baddeleyite-type HfO2, C_O–La_Hf pair, q = +3, 3-fold coordinated O site, host O–Hf bond lengths 2.04–2.14 Å
functional: DFT-r2SCAN
remark: such values missed their lab check
initial-state O 1s binding-energy shift from the perfect crystal (one atom 4.0 Å from the defect's centre, the lower in value of 2 sorts there): 0.27 eV
initial-state O 1s binding-energy shift from the perfect crystal (one atom 4.0 Å from the defect's centre, the higher in value of 2 sorts there): 0.89 eV
initial-state O 1s binding-energy shift from the perfect crystal (one atom 4.5 Å from the defect's centre): 0.98 eV
initial-state O 1s binding-energy shift from the perfect crystal (one atom 4.6 Å from the defect's centre): 0.87 eV

reaction Mo(PhEt)2* → Mo(cyclo[C(CHCH3)CHCHCHCHCH])(PhEt)* + H* on Mo(321) precovered with 9.0 NH per nm², 1.67 nm² cell, PhEt: ethylbenzene
functional: rev-vdW-DF2
remark: this method missed its lab check on clean surfaces' barriers; the layer rearranges into a higher form than its reference, and a lower one may exist; the search may have missed a lower arrangement of the layer; it binds differently on the clean surface
energy of the transition state less that on the clean surface, both relative to the gas: 6.03 eV

chd* → cyclo[CH2CHCHCHCHCH]* + H* on Rh(111) at a CO precoverage of 7.9 nm⁻², 1.01 nm² cell, chd: 1,3-cyclohexadiene
functional: harmonic transition-state theory on RPBE//rev-vdW-DF2
remark: any barrier to entering the layer is left out
log10 of the reaction probability per collision from the gas (300 °C, if the layer doesn't block it): -17.8

CH4 on the fluorinated (001) surface of monoclinic ZrO2 carrying 7.5 bridging F atoms per nm², non-dissociative adsorption, θ = 0.93 nm⁻²
functional: rev-vdW-DF2//r2SCAN+rVV10
remark: not checked against measurements
adsorption energy (negative if bound): -0.20 eV

bare (100)-oriented ZrN surface, ordered monolayer of the phosphonic acid C4H11O3P (R-PO(OH)2 → RPO3H* + ½ H2, R = butyl)
functional: BEEF-vdW on rev-vdW-DF2 geometries
remark: not checked against measurements; a small difference, which magnifies errors
reaction energy per added molecule (on going from 3.18 to 3.82 per nm², negative if favourable): -3.3 eV
reaction energy per added molecule (on going from 3.82 to 4.77 per nm², negative if favourable): -3.9 eV

Hf0.5Zr0.5O2:Se in the polar Pca21 orthorhombic phase, 6.25% anion-site substitution, relaxed lattice parameters and positions (zero stress), one Hf16Zr16O60Se4 SQS, no configurational averaging
functional: DFT-r2SCAN
mean static permittivity (at fixed strain): 28.2
static permittivity along the long axis a (at fixed strain): 24.2
static permittivity along b (at fixed strain): 27.2
static permittivity along the polar axis c (at fixed strain): 33.3

wurtzite CdSe (P63mc) with Ga on 2.78% of the Cd sites (4.9×10²⁰ cm⁻³), periodic array of neutral dopants, at the undoped r2SCAN+rVV10 lattice, no spin-orbit coupling
functional: TASK on r2SCAN geometries
remark: not checked against measurements
Fermi level above the conduction band edge (undoped host with as many electrons in jellium): 0.964 eV

TiO2 in the anatase structure with 1 interstitial Zn accompanying 1 Zn-for-Ti substitution per 16 formula units, lowest-energy ordering found, stress-free Pmm2 structure
functional: HSE06 on r2SCAN+rVV10 geometries
remark: not checked against measurements; functionals give different space groups
calculated band gap: 3.5 eV

amorphous oxide of In and Ga in the atomic ratio 1:2, Ga atom (neighbours O at 1.79, 1.83, 1.86 and 1.90 Å; nearest metal Ga at 2.92 Å; 2.4 Å from the defect) at interstitial H (charge +1; as a hydroxyl; nearest metals Ga at 2.4 Å, Ga at 2.4 Å, Ga at 3.0 Å, Ga at 3.1 Å and In at 3.4 Å)
functional: DFT-r2SCAN
remark: such values missed their lab check; a learned potential made the glass
quadrupole coupling C_Q of ⁷¹Ga: -16.0 MHz
field-gradient asymmetry η: 0.38

MgO (Fm-3m, #225), N_O–Na_Mg pair, charge 0, spin 1, about C2v symmetry, nucleus: Na with 5 O at 2.15 to 2.22 Å and 1 N at 2.24 Å, part of the defect, 2.24 Å from the atom with the most spin
functional: DD-PBE0 on HSE06 geometries
quadrupole coupling eQVzz/h of ²³Na: 2.55 MHz
net spin on the atom (in its Voronoi cell): 0.023 electrons

hydroxylated bixbyite In2O3(111) with 3.4 bridging OH/nm², reaction O-H* + SnCl4 → O-SnCl3* + HCl (first ligand exchange), surface cell area 1.78 nm²
functional: rev-vdW-DF2//r2SCAN+rVV10
remark: r2SCAN+rVV10 missed its lab check on barriers; a lower path may exist
activation barrier (from the adsorbed state): 1.27 eV
transition-state energy (relative to the separated reactants): -0.27 eV
reverse barrier (from the adsorbed products): 0.35 eV
overall barrier (largest rise from any state to a later one, desorption included): 1.34 eV

RuAl (Pm-3m), adsorbed atomic F on the (110) surface, unreconstructed, with the step along [1-11], on the vicinal (5 4 -1) surface with terraces 10.9 Å wide, one F per 10.3 Å of step, with F at the step, bonded to 1 Al of the step's edge and 1 Ru of the step's edge
functional: r2SCAN+rVV10 on rescaled PBEsol geometries
remark: not checked against measurements; run without spin, though a magnetic state may lie lower
energy relative to its best terrace site (the lower of its 2 distinct values): -0.75 eV
energy relative to its best terrace site (the higher of its 2 distinct values): -0.67 eV

α-cristobalite SiO2(101) with a single-silanol density of 4.9 nm⁻², band of the Si-O stretch of OH bonded to Hf and Si (one mode per cell) at the reacting site before the step O-HfBr3* + H2O → O-HfBr2(OH)* + HBr (earlier: HfBr4 binds at O-H and loses Br as HBr), 1.6 nm² supercell
functional: rev-vdW-DF2
mean length of the stretching bonds: 1.689 Å

β-Si3N4(0001) surface with 6.0 NH2 and 6.0 NH groups per nm², Ta atom (in a molecule with no bond to the surface; bonded to 5 N) of intact adsorbed Ta(NMe2)5, adsorbed at a surface density of 0.67 × 10¹⁴ per cm²
functional: HSE06 ΔSCF on r2SCAN+rVV10 geometries
remark: not checked against measurements; less sure for a transition metal in a compound
core-level Ta 4f7/2 binding-energy shift (relative to Ta bonded to 5 N in gaseous Ta(NMe2)5): -0.75 eV

GaAs(110) (clean surface), O atom (bonded to H and C, and to Ga of the surface) of intact adsorbed iPrOH, adsorbed at a surface density of 0.74 × 10¹⁴ per cm²
functional: HSE06 ΔSCF on r2SCAN+rVV10 geometries
remark: not checked against measurements
core-level O 1s binding-energy shift (relative to O bonded to H and C in gaseous iPrOH): -0.27 eV

dissociation of adsorbed MoCl5 into MoCl4* and Cl* on Si-terminated Mo3Si(110) bearing 3.0 N(CH3)2 per nm², 1.35 nm² surface supercell
functional: harmonic transition-state theory on optB88-vdW//rev-vdW-DF2
remark: the same calculation in rev-vdW-DF2 missed its lab check on clean surfaces' barriers; the layer rearranges into a higher form than its reference, and a lower one may exist; may be too fast, as any rise to the separated fragments isn't counted
log10 of the forward rate constant in s⁻¹ (200 °C): 11.0
log10 of the forward rate constant in s⁻¹ (300 °C): 11.3
log10 of the forward rate constant in s⁻¹ (400 °C): 11.6
log10 of the reaction probability per collision from the gas (300 °C, if the layer doesn't block it): 0.0

an O vacancy with added N near the interface of monoclinic HfO2(001) on amorphous SiO2, 0.8 Å into the monoclinic HfO2 from interface 2
functional: DFT-HSE06
remark: one site in one model
net spin moment (charge state -1): 0.00 μB
length of the N atom's shortest bond, to Hf (charge state -1): 1.957 Å
intrinsic atomic orbital (IAO) charge of the N atom (charge state -1): -0.87 e

fcc Au, S_Au defect
functional: DFT-PBEsol
remark: it may have changed its form; this method missed its lab check
change in formation energy at +2% biaxial strain in the (111) plane in the most favourable orientation: -86 meV

pseudomorphic Al0.25Ga0.75N/GaN(0001), Ga atom (bonded to 3 N at 1.97 to 2.10 Å and 1 Ga at 2.67 Å; 1.8 Å from the defect's centre; 6.4 Å into the GaN from the interface at the Ga face (0001) of GaN) at an N vacancy (charge -1; 6.2 Å into the GaN from the interface at the N face (000-1) of GaN) in a stack
functional: r2SCAN ΔSCF on HSE06 geometries
remark: atoms' shifts narrowly missed their lab check; one small model of the interface; the alloy is an ordered stand-in
core-level Ga 2p binding-energy shift (relative to the same atom without the defect): -0.84 eV

zinc blende SiGe, Ag_Si defect, an ordered alloy, charge 0, spin 1/2, about Cs symmetry, nucleus: Ge with 3 Si at 2.36 to 2.38 Å and 1 Ag at 2.47 Å, 4.09 Å from the atom with the most spin
functional: DD-PBE0 on HSE06 geometries
remark: not the lowest state that a search found; not HSE06's ground state; may be spin-contaminated; sensitive to the k-mesh; rough, as it's sensitive to the k-mesh; the isotropic part lacks core polarization
isotropic ⁷³Ge hyperfine coupling a: -24.5 MHz
axial ⁷³Ge hyperfine coupling b (A∥ = a + 2b): -5.94 MHz

Ga-doped InP (F-43m, 6.25% of In sites substituted, 1.2×10²¹ cm⁻³), regular array of uncharged dopant atoms, r2SCAN+rVV10-optimized cell of the undoped host, spin-orbit effects omitted
functional: LAK on r2SCAN geometries
remark: not checked against measurements
dopant scattering potential for electrons (rms matrix element times cell volume, between states 1.07 Å⁻¹ apart and 0.81 eV from the band edge): 33 eV Å³

MgZn7Se8 (F-43m, #216), Y_Zn defect, alloy with ordered site occupancy, 4b crystallographic site with 4 adjacent selenium atoms, 2.47 Å away on average
functional: DFT-r2SCAN
Bader charge of the Y atom (defect charge +1): 1.94 e

clean Ir(111), ordered monolayer of the phosphonic acid C18H39O3P (R-PO(OH)2 → RPO3* + H2, R = octadecyl)
functional: BEEF-vdW on rev-vdW-DF2 geometries
remark: not checked against measurements; a thicker slab probably binds a little more strongly; a small difference, which magnifies errors
reaction energy per added molecule (on going from 3.93 to 4.49 per nm², negative if favourable): 0.3 eV
reaction energy per added molecule (on going from 4.49 to 5.24 per nm², negative if favourable): -1.8 eV

V_Ga near the interface of Al2O3 with the As-terminated (001) face of In0.5Ga0.5As, d = 5.4 Å from interface 2 into In0.5Ga0.5As, bottom As-terminated (001) face of In0.5Ga0.5As facing Al2O3, 4-fold As coordination
functional: DFT-HSE06
remark: one site in one model; one charge is only metastable; the defect moves or rebonds away from this site; includes a wider rearrangement of the stack; this method missed its lab check
transition level above valence band of amorphous Al2O3 (-1/-3): 4.35 eV
transition level below conduction band of amorphous Al2O3 (-1/-3): 1.09 eV